Task: estimate the r2SCAN+rVV10 result for HfZrS4 [C2/m].
Answer: mean Bader basin volume (Hf) 12.1 Å³, mean Bader basin volume (Zr) 12.2 Å³ and mean Bader basin volume (S) 28.7 Å³

Task: estimate the r2SCAN shifted to the HSE06 gap result for Ca3Rh(CN)3 [P63/m].
Answer: computed onset above band gap 0.83 eV, onset of direct absorption at 10 per μm 2.25 eV, direct absorption at 589 nm 0.98 per μm and efficiency of an ideal solar cell 0.5 μm thick by direct absorption 16.2 %

Task: estimate the r2SCAN+rVV10 result for C5H16Cl2MgO9P2 [P-1].
Answer: electron density of states mass 12 m_e, effective density of conduction states at 300 K 1e+21 per cm³, distance to the next conduction band 0.00 eV, hole mass 22 m_e, hole density of states mass 11 m_e and effective density of valence states at 300 K 9.5e+20 per cm³

Task: estimate the r²SCAN result for Mn3PdS6 [R-3].
Answer: formation energy -0.73 eV per atom

Q: What does r2SCAN+rVV10 give for C14H12ClNO [Pc]?
A: The computed least direct gap is 2.72 eV.

Task: estimate the r²SCAN result for Fr2PdH6 [Fm-3m].
Answer: mean Bader basin volume (Fr) 45.2 Å³, mean Bader basin volume (Pd) 18.3 Å³ and mean Bader basin volume (H) 11.2 Å³

Q: What does r²SCAN give for Ga5Pt2Sr5 [C2/m]?
A: The states at Fermi level with spin-orbit coupling is 0.82 per eV per atom.

Task: estimate the r2SCAN+rVV10 result for BaBiPd2Sb [P21/m].
Answer: mean Bader charge (Ba) 1.29 e, mean Bader charge (Pd) -0.61 e, mean Bader charge (Bi) 0.00 e and mean Bader charge (Sb) -0.08 e

Q: What does r²SCAN give for Ba4O9Sb2 [P63/m]?
A: The electron mass (in the ab plane) is 0.49 m_e and the electron mass (along c) is 0.36 m_e.

Task: estimate the r2SCAN+rVV10 result for Cl6GaKTl2 [P-3m1].
Answer: electron effective mass 0.78 electron masses

Task: estimate the r²SCAN result for Sc3Te2 [Pnma] (remark: metallic, and in good metals electrons carry most of the heat).
Answer: bulk over shear modulus 1.65, longitudinal sound speed 4.99 km/s, transverse sound speed 2.89 km/s, mean sound speed 3.20 km/s, Debye temperature 331 K and minimum lattice thermal conductivity 0.72 W/(m K)

Task: estimate the r²SCAN result for BaNi2S4 [P21/m].
Answer: electron mass (at 6° from the normal to the bc plane) 0.79 m_e, electron mass (at 6° from c) 1.8 m_e and electron mass (along b) 3.9 m_e